Simulation summary

Calculations on the recoil ejection of MoH2 from the surface of initially adsorbate-free Mo(110) slab with H added at an areal density of 28.6 nm⁻² (kick along the outward normal to the group MoH2 as a whole, which has 6 Mo-Mo and 5 Mo-H bonds to the surface and whose Mo lies 1.59 Å below the highest atom, 0.84 nm² cell at 0 K, one trajectory after a recoil of 6.639 eV) with r2SCAN molecular dynamics yield a gain in potential energy (at 193.99 fs) of 5.28 eV.
Calculations on a complex of Ti replacing Ga and Li replacing Ga in β-Ga2O3 (charge 0, spin 1/2, on the Ga site with 4 O at a mean 1.84 Å and the Ga site with 6 O at a mean 2.00 Å, about C1 symmetry, nucleus: Ga with 4 O at 1.83 to 1.86 Å, 3.31 Å from the atom with the most spin) with r2SCAN on HSE06 geometries yield a net spin on the atom (in its Voronoi cell) of -0.002 electrons.
Calculations on an ordered monolayer of the carboxylic acid C8H8O2 (R-COOH → RCOO* + ½ H2, R = benzyl) on bare Ta(110) with BEEF-vdW on rev-vdW-DF2 geometries (remark: not checked against measurements; a small difference, which magnifies errors; at one density or more, a carboxylate has bent over, and binds through its carbon too) yield a reaction energy per added molecule (on going from 3.72 to 4.35 per nm², negative if favourable) of -1.1 eV and a reaction energy per added molecule (on going from 4.35 to 5.21 per nm², negative if favourable) of 0.6 eV.
Calculations on C on B's site next to C on N's site in h-BN (P63/mmc) (at the measured lattice, charge +1, spin 1/2, about C2v symmetry, nucleus: N with 3 B at 1.43 to 1.46 Å, 4.28 Å from the atom with the most spin) with HSE06 yield a principal ¹⁴N hyperfine value (smallest in size) of -0.10 MHz, a principal ¹⁴N hyperfine value (middle in size) of -0.27 MHz, a principal ¹⁴N hyperfine value (largest in size) of 3.95 MHz and a core-polarization part of the isotropic ¹⁴N hyperfine coupling of -1.44 MHz.
Calculations on Hf(N(CH3)2)3(NH2)Cp adsorbed on Hf/N-terminated HfN(100) with rev-vdW-DF2 yield a shortest bond from adsorbate Hf to surface N of 2.35 Å, a shortest bond from adsorbate Hf to surface Hf of 3.42 Å, a shortest bond from adsorbate N to surface Hf of 2.25 Å, a longest Hf-N bond length within the adsorbate of 2.68 Å, a longest C-N bond length within the adsorbate of 1.48 Å and a longest Hf-C bond length within the adsorbate of 2.65 Å.
With r2SCAN ΔSCF on r2SCAN+rVV10 geometries, we obtain for an N atom (bonded to 2 H and N, and to Ti of the surface) of intact adsorbed N2H4 on bare anatase TiO2(101) (coverage 0.86 per nm²) (remark: not checked against measurements) a core-level N 1s binding-energy shift (relative to N bonded to 2 H and N in gaseous N2H4) of 0.22 eV, an initial-state part of the N 1s shift (relative to N bonded to 2 H and N in gaseous N2H4) of 2.30 eV and a final-state (screening) part of the N 1s shift (relative to N bonded to 2 H and N in gaseous N2H4) of -2.08 eV.
With PBEsol + Landauer transport, we obtain for the Ru-doped Σ3 (111)[1-10] coherent twin grain boundary of fcc Rh (substituting for Rh, 3.2 solute atoms per nm²) (remark: the same calculation in r2SCAN missed its lab check on pure metals' clean boundaries; the solute hardly binds there; the solute's site lies off the boundary plane; may not be converged) a specific resistance added to the clean boundary's of 0.0296 fΩ m², a specific resistance of 0.108 fΩ m², a mean electron reflection probability of 19.1 % and a Landauer conductance per area of 1.778 ×10¹⁵ S/m².
With r2SCAN on PBEsol geometries, we obtain for randomly distributed Ti_Cu substitutional defects in cubic Cu (Fm-3m, #225) (2.9 per 100 lattice sites) a density of states at the Fermi level of 0.35 states/(eV atom).
Calculations on a periodic (001) heterostructure of alternating B1-phase MgO and BeO layers (2 and 1 cation planes in turn, stress-free, space group Cm) with PBEsol (remark: not checked against measurements; the rock-salt cell is probably only metastable; functionals give different forms of the rock-salt cell) yield a computed band gap of 4.25 eV.
Calculations on a Ga atom (bonded to 5 O; 3.07 Å from the defect) at an O vacancy (charge +2; the missing O was bonded to 1 Ga and 2 Zn; nearest metals Zn at 2.1 Å, Ga at 2.1 Å, Zn at 2.9 Å, In at 2.9 Å and Ga at 3.1 Å) in InGaZnO4 (amorphous, quench rate = 3 K/ps) with r2SCAN (remark: such values missed their lab check; a learned potential made the glass; includes a lasting rearrangement of the glass) yield a quadrupole coupling C_Q of ⁷¹Ga of -15.4 MHz and a field-gradient asymmetry η of 0.88.
Calculations on Si3H8(ads) → SiH3SiH2SiH2(ads) + H(ads) on Si-terminated CoSi2(111) at a Cp precoverage of 4.0 nm⁻² (1.49 nm² cell) with harmonic transition-state theory on RPBE//rev-vdW-DF2 (remark: the layer has a lower arrangement that the search missed; the reactant is unbound in this method, so this means little) yield a log10 of the forward rate constant in s⁻¹ (200 °C) of -8.5, a log10 of the forward rate constant in s⁻¹ (300 °C) of -5.0 and a log10 of the forward rate constant in s⁻¹ (400 °C) of -2.4.
Calculations on the reaction Ni(CH2CHCH2)2* + H* → Ni(CH2CHCH2)* + CH3CHCH2* on Al/Ni-terminated NiAl(110) precovered with 10.7 H per nm² (0.94 nm² cell) with harmonic transition-state theory on optB88-vdW//rev-vdW-DF2 (remark: the same calculation in rev-vdW-DF2 missed its lab check on clean surfaces' barriers; the layer rearranges into a higher form than its reference, and a lower one may exist; may be too fast, as any rise to the separated fragments isn't counted) yield a log10 of the forward rate constant in s⁻¹ (200 °C, per site at unit coverages) of 3.8, a log10 of the forward rate constant in s⁻¹ (300 °C, per site at unit coverages) of 5.6 and a log10 of the forward rate constant in s⁻¹ (400 °C, per site at unit coverages) of 6.8.
With HISS, we obtain for a complex of Sn replacing Hf and C replacing O in monoclinic HfO2 (P21/c, #14) (on the O site with 3 Hf neighbours at a mean 2.08 Å, net spin 0 μB at charge +2 and 1 μB at charge +1, in a metastable form at charge +2) (remark: a lower electronic state was found; one charge is never the lowest (negative U); the host also self-traps holes; such values missed their lab check) a vertical emission energy if radiative (hole capture at charge +1) of 1.41 eV and a vertical photoionization energy (hole release from charge +2) of 4.21 eV.
Calculations on the band of the in-plane vibration of H bonded to three Ru (the lower in wavenumber of 2 such; one mode per cell) at the reacting site after the step C5H5* → C5H4* + H* (earlier: Cp is adsorbed alone) on bare ruthenium (0001) substrate (1.0 nm² cell) with r2SCAN+rVV10 (remark: such values missed their lab check in r2SCAN+rVV10; the product may have lower forms) yield a harmonic wavenumber of 730 cm-1 and a harmonic wavenumber with D in place of H of 516 cm-1.
Calculations on the [Rh(NH3)2(H2O)4]³⁺ complex in water (octahedral, singlet) with B3LYP-D4/C-PCM with no outer waters yield a highest harmonic wavenumber of 3778 cm-1.
Calculations on a complex of an interstitial H atom and Hf replacing Ge in alpha-quartz GeO2 (in its lowest form at each charge) with DD-r2SCAN (remark: not checked against measurements) yield a lowest principal value of the elastic dipole (positive if it expands the crystal) (charge +1, Fermi level at the valence band top) of 0.5 eV, a middle principal value of the elastic dipole (positive if it expands the crystal) (charge +1, Fermi level at the valence band top) of 3.1 eV and a highest principal value of the elastic dipole (positive if it expands the crystal) (charge +1, Fermi level at the valence band top) of 6.4 eV.
Calculations on C atoms randomly occupying interstitial sites in orthorhombic NiSi (Pnma, #62) (6.2 per 100 lattice sites, begun on the site that a learned potential chose) with LDA on PBEsol geometries (remark: the interstitials may not be on their most stable site; many defects may have changed form on relaxing; a cell changed shape, which a film might not allow) yield a change in energy per interstitial (if begun instead on the site that a DFT search chose) of -0.07 eV.
With PBEsol on r2SCAN+rVV10 geometries, we obtain for perovskite SrZrO3 with 6 Sn for Zr in 8 formula units (one quasi-random cell, stress-free, space group P21/m, pseudocubic axes a ≤ b ≤ c) (remark: not checked against measurements) a mean Born effective charge of Sr along a of 2.54 e, a mean Born effective charge of Sr along b of 2.54 e, a mean Born effective charge of Sr along c of 2.48 e, a mean Born effective charge of Sn along a of 4.36 e, a mean Born effective charge of Sn along b of 4.37 e and a mean Born effective charge of Sn along c of 4.33 e.
With r2SCAN, we obtain for an O atom (bonded to 2 In and 1 Ga; 3.87 Å from the defect) at an O vacancy (charge 0; the missing O was bonded to 1 In and 2 Ga; nearest metals Ga at 1.5 Å, In at 1.9 Å, Ga at 2.2 Å, Ga at 3.4 Å and Ga at 3.5 Å) in amorphous In-Ga-Zn oxide (In:Ga:Zn = 3:2:1) (remark: such values missed their lab check; a learned potential made the glass) a quadrupole coupling C_Q of ¹⁷O of 3.71 MHz and a field-gradient asymmetry η of 0.33.
Calculations on a Zn atom (bonded to 4 O; 3.67 Å from the defect) at interstitial H (charge +1; as a hydroxyl; nearest metals Zn at 2.5 Å, Zn at 2.5 Å, In at 2.6 Å, In at 2.7 Å and In at 2.8 Å) in amorphous oxide with a metal composition of In:Ga:Zn = 1:3:2 with r2SCAN (remark: not checked against measurements; a learned potential made the glass; without the cell's charged background, about 0.2 eV higher per unit of positive charge; with the core hole its sign may differ) yield an initial-state Zn 1s binding-energy shift (relative to its element's mean in the defect-free film) of -0.01 eV and an initial-state Zn 1s binding-energy shift (relative to the same atom without the defect) of 0.16 eV.
Calculations on a Zn atom (neighbours O at 1.90, 2.05, 2.07 and 2.39 Å; H at 1.64 Å; nearest metal Ga at 2.79 Å; 1.64 Å from the defect) at an O vacancy holding one H (charge -1; as H on metal; the missing O was bonded to 3 Ga and 1 Zn; nearest metals Ga at 1.5 Å, Ga at 1.8 Å, Zn at 2.2 Å, Ga at 2.4 Å and Zn at 3.4 Å) in amorphous oxide with a metal composition of In:Ga:Zn = 1:4:1 with r2SCAN (remark: not checked against measurements; a learned potential made the glass; it may ionize in a larger cell; metals trap two of the electrons, and in HSE06 such forms are almost never as stable as charge +1; without the cell's charged background, about 0.2 eV higher per unit of positive charge; with the core hole its sign may differ) yield an initial-state Zn 1s binding-energy shift (relative to its element's mean in the defect-free film) of 0.38 eV and an initial-state Zn 1s binding-energy shift (relative to the same atom without the defect) of 0.08 eV.
Calculations on the intermediate in the aqueous oxidation of the Si-H bond of Si(GeH3)3-H (a cluster model of SiGe) by H2O2 with NH3 (3 further explicit waters, etchant at 1 mol/L, its parts already together, multistep oxidation; at this point: adduct) with B3LYP-D4/C-PCM yield a Si-H distance (bond to the leaving group) of 1.492 Å, a Si-O distance (new bond) of 1.898 Å and an angle between the new bond and the bond to the leaving group of 90 degrees.
Calculations on a complex of an In vacancy and O replacing P in zincblende InP (F-43m, #216) (charge -1, spin 1/2, about Cs symmetry, nucleus: In with 4 P at 2.55 to 2.57 Å, 2.55 Å from the atom with the most spin) with DD-PBE0 on HSE06 geometries (remark: the isotropic part lacks core polarization) yield an isotropic ¹¹⁵In hyperfine coupling a of -89.1 MHz and an axial ¹¹⁵In hyperfine coupling b (A∥ = a + 2b) of -1.49 MHz.
Calculations on the reaction 6 AlH3(N(CH3)3)(g) + WCl6(g) → W(s) + 6 AlCl(g) + 6 N(CH3)3(g) + 9 H2(g) with r2SCAN+rVV10//rev-vdW-DF2 (remark: this method missed its lab check, putting depositions too far uphill) yield an electronic reaction energy of 5.95 eV, a reaction free energy with each gas at 1 bar (200 °C) of -3.68 eV, a reaction free energy with each gas at 1 bar (300 °C) of -5.54 eV and a reaction free energy with each gas at 1 bar (400 °C) of -7.41 eV.
With HSE06, we obtain for Hf on C's site in Si2CN4 (Aea2) (remark: this charge state isn't settled) a distance from the Hf atom to its nearest neighbour, N (charge -3) of 1.92 Å, a displacement of the Hf atom from the lattice site (charge -3) of 1.68 Å, a distance from the Hf atom to its nearest neighbour, N (charge -4) of 1.90 Å and a displacement of the Hf atom from the lattice site (charge -4) of 1.28 Å.
Calculations on a Ga atom (bonded to 4 O; 3.37 Å from the defect) at interstitial H (charge +1; as a hydroxyl; nearest metals Ga at 2.4 Å, Ga at 2.6 Å, Zn at 2.6 Å, Ga at 2.6 Å and Zn at 3.2 Å) in amorphous gallium zinc oxide with an atomic Ga:Zn ratio of 2:1 with r2SCAN (remark: such values missed their lab check; a learned potential made the glass) yield a quadrupole coupling C_Q of ⁷¹Ga of -18.1 MHz and a field-gradient asymmetry η of 0.32.
Calculations on Mn diffusion via vacancies in hexagonal TaN (P-62m, #189) (on Ta's site, paired with a vacancy of Ta) with PBEsol on r2SCAN geometries (remark: not checked against measurements; activation energies built on it missed their lab check) yield a migration barrier (within the (001) plane) of 4.36 eV, a upper bound on the migration barrier (in all three dimensions) of 4.61 eV and a top of the highest hop in which the guest moves (above the lowest guest-vacancy pair) of 1.47 eV.
Calculations on a complex of an interstitial H atom and B replacing Ga in zincblende GaAs (charge 0, spin 1/2, about C3v symmetry, nucleus: B with 1 H at 1.23 Å and 3 As at 2.12 Å, part of the defect, 3.25 Å from the atom with the most spin) with HSE06 yield a quadrupole coupling eQVzz/h of ¹¹B of -1.35 MHz, a field-gradient asymmetry η of 0.00, a net spin on the atom (in its Voronoi cell) of 0.111 electrons, a net s spin on the atom (in its PAW sphere) of 0.022 electrons and a net p spin on the atom (in its PAW sphere) of 0.086 electrons.
Calculations on an O atom (bonded to 1 Al at 1.80 Å and 3 Hf at 2.21 to 2.33 Å; 2.6 Å from the defect's centre; 1.5 Å into the amorphous HfO2 from the interface) at interstitial H (charge -1; 0.1 Å into the amorphous HfO2 from the interface) in a stack of a-HfO2 on a-Al2O3 with PBEsol ΔSCF on HSE06 geometries (remark: atoms' shifts narrowly missed their lab check; one small model of the interface; includes a wider rearrangement of the stack) yield a core-level O 1s binding-energy shift (relative to the same atom without the defect) of -0.14 eV, an initial-state part of the O 1s shift (relative to the same atom without the defect) of -0.19 eV and a final-state (screening) part of the O 1s shift (relative to the same atom without the defect) of 0.05 eV.
Calculations on a C atom (in C9H24HfN3; bonded to 3 H and N; one of 3 alike) of the adsorbed product of the step Hf(NEtMe)4 → Hf(NEtMe)3* + NEtMe* on bare Ge(100) slab with p(2×2) dimer buckling (coverage 0.78 per nm²) with r2SCAN ΔSCF on r2SCAN+rVV10 geometries (remark: not checked against measurements; the product may have lower forms) yield a core-level C 1s binding-energy shift (relative to C bonded to 3 H and N in gaseous Hf(NEtMe)4, a mean over 4 such atoms) of -0.23 eV, an initial-state part of the C 1s shift (relative to C bonded to 3 H and N in gaseous Hf(NEtMe)4, a mean over 4 such atoms) of 1.45 eV and a final-state (screening) part of the C 1s shift (relative to C bonded to 3 H and N in gaseous Hf(NEtMe)4, a mean over 4 such atoms) of -1.68 eV.
Calculations on the V_S–Zn_Sn defect complex in free-standing 1L 1T-SnS2 with r2SCAN+rVV10 (remark: one charge is never the lowest in HSE06 (negative U); such values missed their lab check) yield a transition level above valence band (+1/0) of 0.15 eV, a transition level below conduction band (+1/0) of 1.81 eV and a transition level relative to the vacuum level (+1/0) of -6.97 eV.
With transition-state theory with Eckart tunneling on PBE0-D3(BJ)//ωB97X-D3(BJ), we obtain for gas-phase ligand exchange between AlH(CH3)2 and SiH(CH3)3 to form AlH2(CH3) and Si(CH3)4 (remark: not checked against measurements) a log10 of the rate constant in cm³ molecule⁻¹ s⁻¹ (100 °C, high-pressure limit) of -26.7, a log10 of the rate constant in cm³ molecule⁻¹ s⁻¹ (200 °C, high-pressure limit) of -24.3, a log10 of the rate constant in cm³ molecule⁻¹ s⁻¹ (300 °C, high-pressure limit) of -22.6 and a log10 of the rate constant in cm³ molecule⁻¹ s⁻¹ (400 °C, high-pressure limit) of -21.4.